Calculated properties

Compound  System  Method  Remark  Result
bare Ru(0001) slab  reaction Hf(NMe2)4 → Hf(NMe2)3* + NMe2* (Hf(NMe2)4 = tetrakis(dimethylamido)hafnium) at a full inhibitor layer of pivalic acid (bound by tBuCOOH → C5H9O2* + ½ H2; 3.8 per nm²), cell footprint 1.57 nm², gas pressure set to 10 Pa  transition-state theory on rev-vdW-DF2//r2SCAN+rVV10  not checked against measurements; from a constrained structure, not a true saddle; with estimated vibrations  log10 of the forward rate constant from the adsorbed state (s⁻¹) at 250 °C -44.1
amorphous Al2O3 with 7.2 OH per nm²  reaction WF6 → WF5* + F* at a full inhibitor layer of aniline (bound by aniline + OH* → C6H6N* + H2O; 4.5 per nm²), less one molecule per cell,, 1.11 nm² cell, gas at 10 Pa  transition-state theory on optB88-vdW//r2SCAN+rVV10  not checked against measurements; an unconfirmed saddle; one patch of a glass that a learned potential made; the slab has a lower form; with estimated vibrations  log10 of the forward rate constant from the adsorbed state (s⁻¹) at 400 °C -0.6
amorphous HfO$_2$ with 6.7 OH per 100 Å² of surface  reaction O-H* + HfCp(NMe2)3 → O-Hf(C5H5)(NMe2)2* + HNMe2 (HfCp(NMe2)3 = (cyclopentadienyl)tris(dimethylamido)hafnium) at a full inhibitor layer of butylamine (bound by BuNH2 + OH* → C4H10N* + H2O; 4.2 per nm²), cell footprint 1.19 nm², gas pressure set to 10 Pa  transition-state theory on optB88-vdW//r2SCAN+rVV10  not checked against measurements; a higher saddle may lie on the way; from a constrained structure, not a true saddle; one patch of a glass that a learned potential made; the true top may be higher; with estimated vibrations  log10 of the forward rate constant from the adsorbed state (s⁻¹) at 250 °C -21.6
bare Mo(110)  reaction MoO2Cl2 → MoO2Cl* + Cl* at a full inhibitor layer of methanethiol (bound by MeSH → CH3S* + ½ H2; 7.8 per nm²), less one molecule per cell,, 1.54 nm² cell, gas at 10 Pa  transition-state theory on optB88-vdW//r2SCAN+rVV10  not checked against measurements; with estimated vibrations  log10 of the forward rate constant from the adsorbed state (s⁻¹) at 400 °C -0.3
Cu$_2$O(100) with 5.6 bridging OH per 100 Å² (model for the native oxide on copper)  reaction HfCl4 → HfCl3* + Cl* (with one of the surface's OH pulled off it and onto the Hf), cell footprint 1.43 nm², gas pressure set to 10 Pa  transition-state theory on optB88-vdW//r2SCAN+rVV10  r2SCAN+rVV10 missed its lab check on sticking probabilities; a lower path may exist  log10 of the forward rate constant from the adsorbed state (s⁻¹) at 250 °C 7.9
amorphous SiO$_2$ with 4.1 OH per 100 Å² of surface  reaction O-[C4H12NSi]* + WF6 → O-WF5* + [C4H12NSi]F at a full inhibitor layer of bis(dimethylamino)dimethylsilane (bound by SiMe2(NMe2)2 + H* → SiC4H12N* + C2H7N; 2.1 per nm²), cell footprint 1.45 nm², gas pressure set to 10 Pa  transition-state theory on HSE06-D3(BJ)//r2SCAN+rVV10  not checked against measurements; one patch of a glass that a learned potential made; the slab has a lower form; with estimated vibrations  log10 of the forward rate constant from the adsorbed state (s⁻¹) at 400 °C -3.1
bare W(110) slab  reaction HfCp(OMe)3 → Hf(C5H5)(OMe)2* + OMe* (HfCp(OMe)3 = (cyclopentadienyl)trimethoxohafnium), cell footprint 1.13 nm², gas pressure set to 10 Pa  transition-state theory on optB88-vdW//r2SCAN+rVV10  r2SCAN+rVV10 missed its lab check on sticking probabilities  log10 of the forward rate constant from the adsorbed state (s⁻¹) at 250 °C 7.8
hydroxylated monoclinic ZrO2(-111), with 4.5 bridging OH per nm²  reaction O-[C4H12NSi]* + HfCl4 → O-HfCl3* + [C4H12NSi]Cl* at a full inhibitor layer of bis(dimethylamino)dimethylsilane (bound by SiMe2(NMe2)2 + H* → SiC4H12N* + C2H7N; 2.3 per nm²), less one molecule per cell,, 1.33 nm² cell, gas at 10 Pa  transition-state theory on rev-vdW-DF2//r2SCAN+rVV10  not checked against measurements; with estimated vibrations  log10 of the forward rate constant from the adsorbed state (s⁻¹) at 250 °C -10.2
bare Cu(111) slab  reaction Hf(OtBu)4 → Hf(OtBu)3* + OtBu* (Hf(OtBu)4 = tetrakis(tert-butoxo)hafnium) at a full inhibitor layer of 3-hexyne (bound by hexyne → C6H9* + ½ H2; 2.7 per nm²), cell footprint 1.48 nm², gas pressure set to 10 Pa  transition-state theory on rev-vdW-DF2//r2SCAN+rVV10  not checked against measurements; a higher saddle may lie on the way; an unconfirmed saddle; with estimated vibrations  log10 of the forward rate constant from the adsorbed state (s⁻¹) at 250 °C -23.1
a-Si$_3$N$_4$ with an areal density of 4.3 per nm² for NH$_2$ and 4.3 per nm² for NH  reaction [C5H7O2]* + HfCp(NMe2)3 → NMe2* + [C5H7O2]Hf(C5H5)(NMe2)2 (HfCp(NMe2)3 = (cyclopentadienyl)tris(dimethylamido)hafnium) at a full inhibitor layer of acetylacetone (enol) (bound by Hacac + NH2* → C5H7O2* + NH3; 3.4 per nm²), less one molecule per cell,, cell footprint 1.16 nm², gas pressure set to 10 Pa  transition-state theory on ωB97M-V//r2SCAN+rVV10  not checked against measurements; from a constrained structure, not a true saddle; its edge-sharing tetrahedra may be unusually reactive; one patch of a glass that a learned potential made; the slab has a lower form; with estimated vibrations  log10 of the forward rate constant from the adsorbed state (s⁻¹) at 250 °C -30.8
bare TiN(100) slab  reaction [C5H7O2]* + Ru(dmbd)(CO)3 → [C5H7O2]Ru(dmbd)(CO)2* + CO (Ru(dmbd)(CO)3 = tricarbonyl(2,3-dimethylbutadiene)ruthenium) at a full inhibitor layer of acetylacetone (enol) (bound by Hacac → C5H7O2* + ½ H2; 3.4 per nm²), less one molecule per cell,, cell footprint 1.78 nm², gas pressure set to 10 Pa  transition-state theory on optB88-vdW//r2SCAN+rVV10  not checked against measurements; from a constrained structure, not a true saddle; its electronic state is in doubt; with estimated vibrations  log10 of the forward rate constant from the adsorbed state (s⁻¹) at 250 °C -14.9
AlN(0001) with every outermost Al atom capped, 75% by NH$_2$ and 25% by NH$_3$  reaction N-H* + HfCp(NMe2)3 → N-Hf(NMe2)3* + CpH (HfCp(NMe2)3 = (cyclopentadienyl)tris(dimethylamido)hafnium), cell footprint 1.00 nm², gas pressure set to 10 Pa  transition-state theory on ωB97M-V//r2SCAN+rVV10  r2SCAN+rVV10 missed its lab check on sticking probabilities; a lower path may exist; the polar slab has an unscreened field; with estimated vibrations  log10 of the forward rate constant from the adsorbed state (s⁻¹) at 250 °C -23.7